Computed values

* amorphous In-Ga-Zn oxide (In:Ga:Zn = 1:4:1), Ga atom (bonded to 5 O; 3.93 Å from the defect) at an O vacancy holding one H (charge -1; as H on metal; the missing O was bonded to 1 In, 2 Ga and 1 Zn; nearest metals Zn at 2.1 Å, In at 2.2 Å, Ga at 2.2 Å, Ga at 2.8 Å and Zn at 3.1 Å): LAK on r2SCAN geometries (remark: such values missed their lab check; a learned potential made the glass; it may ionize in a larger cell; metals trap two of the electrons, and in HSE06 such forms are almost never as stable as charge +1) ⁷¹Ga quadrupolar coupling constant C_Q -14.0 MHz
* wurtzite ZnO, Li(Zn)–Li(i) center, charge 0, Cs symmetry, local vibrational mode: the 6th highest of 8, in a phonon gap: r²SCAN (remark: the structure may be metastable in r2SCAN) proportion of the vibrational mode's kinetic energy carried by an O neighbour 1.95 Å away from the Li of the defect (lesser share of 2 such neighbours) 0.05, kinetic energy fraction of the mode localized on a Zn neighbor at 2.56 Å from the defect Li 0.03